Calculated properties

- trigonal AlSiTe3 (space group P-31m): r²SCAN+rVV10 mean Bader effective charge QB of Al 1.87 e, mean Bader effective charge QB of Si 0.69 e, mean Bader effective charge QB of Te -0.85 e
- triclinic SnFe2TlCl8 (space group P1): r²SCAN+U+rVV10 shifted to the HSE06 gap n (λ = 589 nm, E at 58° to c) 1.97, n (λ = 589 nm, E at 42° to c) 2.00, index of refraction at 19° to the a-axis for a wavelength of 589 nm 2.04
- cubic In5Y3O12 (space group Ia-3d): DFT-r2SCAN number of 4d electrons per yttrium atom in filled states 1.1, centroid of the occupied Y 4d PDOS (E_VBM = 0) -2.44 eV, number of 5s electrons per indium atom in filled states 0.5, centroid of the occupied In 5s PDOS (E_VBM = 0) -4.44 eV, number of 5p electrons per indium atom in filled states 0.7, centroid of the occupied In 5p PDOS (E_VBM = 0) -2.64 eV
- monoclinic Hg3SbI3 (space group Pm): r²SCAN+rVV10 energy above the hull (EAH) 39 meV per atom, cohesive energy 1.57 eV atom⁻¹, density 7.00 g/cm3, ΔHf (incl. SOC) -0.225 eV atom⁻¹
- tetragonal RhHf5Sb2 (space group I4/mcm), 121Sb Mössbauer parameters: DFT-r2SCAN δIS (Sb, rel. to InSb) 2.32 mm/s, electric quadrupole interaction parameter eQV_zz for antimony -6.61 mm/s, zz component of the Sb electric-field-gradient tensor in its principal axis system 15.1 ×10²¹ V/m², Sb-site field-gradient asymmetry parameter 0.62
- Li5CoH8 (space group Cmmm): DFT-HSE06 calculated band-gap energy 3.58 eV
- tetragonal Ga2CuRu (space group P4/mmm): DFT-r2SCAN dip position in the reflection spectrum 460 nm, minimum reflectance of the dip 43 %
- hexagonal FeHf6Te2 (space group P-62m): DFT-r2SCAN magnetic moment on the iron atom 1.19 μ_B
- tetragonal Pt4MnCa2Si3 (space group P-4m2): DFT-r2SCAN maximum spin moment within an atomic sphere 3.81 μ_B
- monoclinic Ga2PdY8 (space group C2/m): DFT-r2SCAN interband imaginary permittivity ε″ at 3 eV 11, interband imaginary permittivity ε″ at 5 eV 5.3
- orthorhombic La2Sr2O5 (space group Cmce): DFT-HSE06 calculated band-gap energy 4.95 eV
- orthorhombic GaRu2Y6 (space group Immm): DFT-r2SCAN L* 79, a* (CIELAB colour) 0.00, b* coordinate in CIELAB colour space -1, C* value in CIELAB color space 1
- Pa2Ru6P (space group Fm-3m): DFT-r2SCAN number of 3p electrons per phosphorus atom in filled states 3.1, band center ε_3p − EF of occupied P states -5.98 eV
- B2 RhY: DFT-r2SCAN calculated band-gap energy 0.00 eV
- orthorhombic CoBi3O7 (space group Ama2): r²SCAN+U net magnetization 0.00 μ_B/atom
- monoclinic GeVI4 (space group C2/m): r²SCAN+U+rVV10 opposite-spin valence band edge below the VBM 0.39 eV, width of the fully spin-polarized energy window above the CBM 0.02 eV